At the DFT (r2SCAN) level, As_O in Ba₃NiN₂O (P4/mmm, tetragonal) (1 in every 4 substituted) shows a total magnetic moment per cell of 7 μB and a highest spin magnetic moment among all atomic sites of 0.991 μB. According to DFT (PBEsol), neutral Cuᵢ in Y₃RuO₆ (R3̄, rhombohedral) (40-atom supercell) has a total magnetic moment per cell of 3 μB and a highest spin magnetic moment among all atomic sites of 0.936 μB. At the r2SCAN+rVV10 level, Fe_Ni in Ni₂SiO₄ spinel (1 in every 8 substituted) shows a total magnetic moment per cell of 18 μB and a highest spin magnetic moment among all atomic sites of 3.427 μB. At the TASK level, neutral Ti_Ru in TiRuAl₂ (F4̄3m, cubic) (32-atom supercell) (remark: doubtful: the moment doesn't fit the electron count, so bands are partly filled on this k-mesh) shows a total magnetic moment per cell of 3.704 μB and a highest spin magnetic moment among all atomic sites of 1.119 μB. At the r2SCAN+rVV10 level, Al_Ni in trirutile NiTa₂O₆ (1 in every 4 substituted) shows a total magnetic moment per cell of 5 μB and a highest spin magnetic moment among all atomic sites of 1.556 μB. According to GAM, neutral V_Cd (site 3 of 3) in Cd₅ZnS₆ (R3, rhombohedral) (24-atom supercell) (remark: doubtful: the moment doesn't fit the electron count, so bands are partly filled on this k-mesh) has a total magnetic moment per cell of 1.848 μB and a highest spin magnetic moment among all atomic sites of 0.293 μB. At the hybrid DFT (HSE06) level, Cr substituting for In in Pd3In (Pm-3m) (1 in 8) (remark: doubtful) shows a total magnetic moment per cell of 3.073 μB. According to DFT (r2SCAN), Ir_Pd in SrPdF₅ (C2/c, monoclinic) (1 in every 4 substituted) has a total magnetic moment per cell of 1 μB and a highest spin magnetic moment among all atomic sites of 0.373 μB.